First-principles data

Calculations on Bi2In2RbCs5As2 (space group No. 8) with HSE06 yield a theoretical Eg (direct) of 0.95 eV and a theoretical Eg^SOC of 0.64 eV.
With r2SCAN, we obtain for Co3Zn (space group Pm-3m) a total magnetic moment per atom of 1.31 μB/atom.